[B2GP-PLYP-D3(BJ)//ωB97X-D3(BJ)] the gas-phase dissociative electron attachment e⁻ + SiMe3(OMe) → SiMe2(OMe) + CH3⁻ (remark: not checked against measurements): thermodynamic energy threshold E_thr at 0 K = 3.94 eV
[harmonic transition-state theory on rev-vdW-DF2] surface reaction Ru(CO)4_ads → Ru(CO)3_ads + CO_ads on Ru(0001) with a H precoverage of 3.9 × 10¹⁴ atoms/cm², supercell area of 1.02 nm² (remark: this method missed its lab check on clean surfaces' barriers; the search may have missed a lower arrangement of the layer; an earlier saddle may be higher; may be too fast, as any rise to the separated fragments isn't counted): log10 of the reactive sticking coefficient at 300 °C, neglecting site blocking by the layer = 0.0
[ωB97M-V/C-PCM//B3LYP-D4] Si–O bond cleavage in SiF3-OSi(OH)3 (a cluster model of SiO2) by H2F3⁻ in aqueous solution, associative pathway, 3 additional explicit waters, etchant concentration 1 mol/L (remark: this method missed its lab check): G(TS4) − G(separated reactants) for Si–O cleavage with H transfer at 25 °C = -16.5 kJ mol⁻¹, ΔG(separated reactants → product complex) at 25 °C = -45.5 kJ mol⁻¹
[harmonic transition-state theory on RPBE//rev-vdW-DF2] elementary step CH2* + O* → CH* + OH* on Cu(111): log₁₀(k1/s⁻¹), forward step, per site with θ = 1 for each adsorbed reactant, T = 200 °C = 3.1, log₁₀(k1/s⁻¹), forward step, per site with θ = 1 for each adsorbed reactant, T = 300 °C = 4.8, log₁₀(k1/s⁻¹), forward step, per site with θ = 1 for each adsorbed reactant, T = 400 °C = 6.0, base-10 logarithm of the per-site reverse rate constant in s⁻¹ at 300 °C and unit coverages = 4.0
[transition-state theory on r2SCAN+rVV10] amorphous TiO2 with 4.1×10¹⁴ OH/cm², reaction Ru(dmbd)(CO)3 → Ru(dmbd)(CO)2* + CO (Ru(dmbd)(CO)3 = tricarbonyl(2,3-dimethylbutadiene)ruthenium), 1.46 nm² supercell, gas pressure 10 Pa (remark: this method missed its lab check on sticking probabilities; one patch of a glass that a learned potential made; with estimated vibrations): Arrhenius parameter Ea for the rate constant from the adsorbed state at 250 °C = 1.76 eV, log10 of the attempt frequency for reaction from the adsorbed state in s⁻¹ at 250 °C = 13.2, log k (base 10, k in s⁻¹) for the surface reaction from the adsorbed state at 250 °C = -3.7, common logarithm of the rate coefficient for the reverse process (per second) at 250 °C = 8.5, log10 of the fraction of impinging molecules that react at 250 °C = -13.3
[PBEsol ΔSCF on r2SCAN+rVV10 geometries] half-monolayer (2×1) phase of O in triply coordinated sites on Mo(110), N atom (bonded to 2 C and Zr, and to Mo of the surface) of intact adsorbed Zr(NMe2)4, adsorbed at an areal density of 0.89/nm² (remark: not checked against measurements; partly dissociated, with a bond stretched by over 18%): N 1s binding energy shift relative to N bonded to 2 C and Zr in gas-phase Zr(NMe2)4, with the work function of the adsorbate-free surface added = 0.47 eV
[r2SCAN+rVV10] otherwise unpassivated Si(001)-(2×1) with Ge in the topmost layer, reaction PH* → P* + H* (decomposition of an adsorbed fragment; the group's H moves to a surface Ge atom that is two bonds from its site) bridging the two atoms of one dimer (Ge and Ge), 2.36 nm² supercell (remark: not checked against measurements): ΔE_rxn = 0.38 eV
[HSE06-D3(BJ)//r2SCAN+rVV10] HfF4(100), reaction HfCl3* + F* + HCl(g) → HfCl4* + HF(g) at a top Hf atom (originally bonded to 6 F), 1.52 nm² cell (remark: not checked against measurements; a state may be metastable): reaction energy of the ligand uptake step = 0.70 eV
[ωB97X-D3(BJ)] gaseous SiCl3(NMe2), name: trichloro(dimethylamino)silane: Hirshfeld partial charge on silicon = 0.38 e, least positive chlorine partial atomic charge (Hirshfeld) = -0.13 e, highest q_Hirshfeld among the Cl atoms = -0.10 e, dimethylamido ligand charge (Hirshfeld) = -0.05 e
[HSE06 ΔSCF on r2SCAN geometries] amorphous indium gallium oxide with an atomic In:Ga ratio of 1:2, In atom (with a share of the trapped electrons; neighbours O at 2.07, 2.13, 2.18 and 2.37 Å; nearest metal In at 2.88 Å; 2.19 Å from the defect) at an O vacancy holding one H (charge -1; as H on metal; the missing O was bonded to 4 In; nearest metals In at 2.0 Å, In at 2.1 Å, In at 2.2 Å, In at 2.8 Å and Ga at 3.3 Å) (remark: not checked against measurements; a learned potential made the glass; metals trap two of the electrons, and in HSE06 such forms are almost never as stable as charge +1; without the cell's charged background, about 0.2 eV higher per unit of positive charge): In 3d core-level binding energy shift relative to the In average in the defect-free film = -0.46 eV
[r2SCAN+rVV10] C2H6 on dehydrated amorphous SiO2 with strained, exposed Si and 1.4 free OH/nm², molecularly adsorbed at 0.69 per nm² (remark: one small patch, and a learned potential made the glass; the surface is metastable, as it has a lower form): surface preparation energy (distortion to the adsorption geometry) = 0.01 eV, adsorbate deformation energy = 0.01 eV, E_int between the deformed adsorbate and surface = -0.36 eV, nonlocal dispersion contribution to the adsorption energy = -0.23 eV
[LAK ΔSCF on r2SCAN geometries] amorphous-phase Ga2O3, O atom (neighbours Ga at 1.83 Å (which has 4 O), Ga at 1.88 Å (4 O), Ga at 2.01 Å (5 O)), sample 4, generated by quenching, no defect introduced (remark: not checked against measurements; a learned potential made the glass): O 1s core-level binding energy shift relative to the O average in the defect-free film = 0.38 eV
[HSE06 + a hydrogenic model with r2SCAN's band mass] diamond cubic Si (Fd-3m), sodium interstitial (remark: a lower state may be missing; this method missed its lab check): (1+/0) defect level above the top of the valence band = 1.11 eV, (1+/0) defect level below the bottom of the conduction band = 0.03 eV [expt.: Si (Fd-3m): defect level below the conduction band = 0.032 eV (for Na, donor, interstitial, implanted, annealed 720 C)]
[CCSD(T)//ωB97X-D3(BJ)] gas-phase dissociative electron attachment e⁻ + Mg(NH2)(OiPr) → Mg(OiPr) + NH2⁻ (remark: not checked against measurements): thermodynamic energy threshold E_thr at 0 K = 2.85 eV
[HSE06] wz-AlN with a cation-site Lu concentration of 25%, σ = 0, monodomain, single SQS configuration, Al36Lu12N48 (remark: not checked against measurements): piezoelectric stress coefficient e33 = 2.02 C m⁻², piezoelectric stress coefficient e31 = -0.72 C m⁻², piezoelectric stress coefficient e15 = -0.32 C m⁻², effective piezoelectric stress coefficient e31,f of a clamped film = -1.69 C m⁻²
[r2SCAN] amorphous gallium zinc oxide with an atomic Ga:Zn ratio of 1:2, O atom (bonded to 4 Zn; 3.08 Å from the defect) at an O vacancy holding two H (charge +2; as one H on metal and a hydroxyl; the missing O was bonded to 1 Ga and 3 Zn; nearest metals Ga at 1.9 Å, Zn at 1.9 Å, Zn at 2.1 Å, Zn at 2.8 Å and Zn at 3.3 Å) (remark: not checked against measurements; a learned potential made the glass; without the cell's charged background, about 0.2 eV higher per unit of positive charge; with the core hole its sign may differ): initial-state oxygen 1s core-electron binding energy minus its mean value in the film without defects = 0.40 eV, initial-state O 1s core-level binding energy shift relative to the same atom in the defect-free structure = 0.27 eV
[ωB97X-D3(BJ)] gaseous Ru(allyl)I(CO)2⁻, doublet, anion of: (allyl)dicarbonyliodoruthenium: E_ZPE = 2.399 eV
[transition-state theory on ωB97M-V//r2SCAN+rVV10] amorphous Si3N4 with 4.3 NH2 and 4.3 NH per nm², reaction N-H* + SiHCl3 → N-SiCl3* + H2, 1.16 nm² cell, gas at 10 Pa (remark: r2SCAN+rVV10 missed its lab check on sticking probabilities; includes a surface proton's move; its edge-sharing tetrahedra may be unusually reactive; one patch of a glass that a learned potential made; other bonds change too; the slab has a lower form; with estimated vibrations): log10 of the net rate per site in s⁻¹ at 150 °C, ignoring competing reactions = -3.5, log10 of the net rate per site in s⁻¹ at 250 °C, ignoring competing reactions = -3.1, log10 of the net rate per site in s⁻¹ at 350 °C, ignoring competing reactions = -2.8, log10 of the net rate per site in s⁻¹ at 450 °C, ignoring competing reactions = -2.5
[LC-ωPBE-D3(BJ)/SMD//B3LYP-D4] neutral Si–O bond hydrolysis in Si(OH)3–OSi(OH)3 (SiO2 cluster model) in water, neat H₂O, associative path, 3 added explicit H₂O (remark: this method missed its lab check; the change with temperature is unreliable): log10 of the pseudo-first-order Eyring rate constant per bond in s⁻¹ at 80 °C in pure water = -0.5, log10 of the pseudo-first-order Eyring rate constant per bond in s⁻¹ at 160 °C in pure water = 0.1
[DD-r2SCAN] ordered Hf0.5Zr0.5O2 (Pc), nitrogen-for-oxygen substitution paired with an aluminum-for-hafnium substitution, ordered alloy, lowest-energy configuration for each charge state (remark: not checked against measurements): relaxation volume at charge +3, Fermi level at the top of the valence band = 2.1 Å^3, defect relaxation volume in charge state +3 at EF = E_CBM = 8.6 Å^3
[TASK] V_O near the a-Al2O3/a-SiO2 interface, 0.6 Å into the a-Al2O3 from interface 1 (remark: one site in one model; shallow levels aren't counted; a lower structure may be missing): q(EF = E_VBM), a-Al2O3 = 2 e, charge state of lowest formation energy at the conduction band minimum of amorphous Al2O3 = 0.00 e
[rev-vdW-DF2] chlorine atom replacing tellurium in a free-standing GaTe monolayer: equilibrium charge state at midgap = 1 e
[RPBE//rev-vdW-DF2] loss of one H atom from adsorbed CH3CH to the surface, forming CH3C* and H*, on Al-terminated Al3Ta(110): transition-state energy relative to the adsorbed reactant = 1.06 eV
[transition-state theory on optB88-vdW//r2SCAN+rVV10] bare Pnma-NiSi(010) (b < a, c), reaction MoOCl4 → MoOCl3* + Cl*, 1.13 nm² supercell, gas pressure 10 Pa (remark: r2SCAN+rVV10 missed its lab check on sticking probabilities; a structure isn't fully relaxed; the path was followed in a higher electronic state; the slab has a lower form): Arrhenius parameter Ea for the rate constant from the adsorbed state at 250 °C = 0.08 eV, log k (base 10, k in s⁻¹) for the surface reaction from the adsorbed state at 250 °C = 11.5, common logarithm of the rate coefficient for the reverse process (per second) at 250 °C = 6.7, base-10 logarithm of the per-site forward rate in s⁻¹ at 250 °C, assuming no reverse reaction = 4.2